[r2SCAN on HSE06 geometries] monoclinic HfO2 in P21/c, Ta on Hf's site next to interstitial N, charge +1, spin 1/2, about C1 symmetry, nucleus: O with 2 Hf at 2.07 Å and 1 Ta at 2.09 Å, 2.61 Å from the atom with the most spin (remark: this charge is never the stable one; the sign means little, as η is near 1): ¹⁷O CQ = -1.35 MHz